First-principles data

Ru2Al3 in I4/mmm, vacancy-mediated migration of Y, on the Al sublattice, in a pair with one Al vacancy by DFT (r2SCAN) -> q_Bader(Y) at the transition state 1.31 e, local magnetic moment on Y in the transition state 0 μ_B, defect relaxation volume in the saddle-point configuration 7.6 Å3, d_min(Y-Ru) at the TS 2.64 Å, d_min(Y-Al) at the TS 2.75 Å